Simulation summary

Task: estimate the optB86b-vdW on r2SCAN geometries result for vacancy-assisted Si migration in cubic niobium carbide (NbC) [No. 225] (Nb-site species + V_Nb pair, chemical-potential range cut off by elemental precipitation or spontaneous vacancies, stability against other compounds not imposed) (remark: the same calculation in r2SCAN missed its lab check; diffusion in real samples may be far faster).
Answer: diffusion activation energy at the equilibrium vacancy concentration under Nb-rich conditions 7.44 eV and diffusion activation energy at the equilibrium vacancy concentration under C-rich conditions 7.31 eV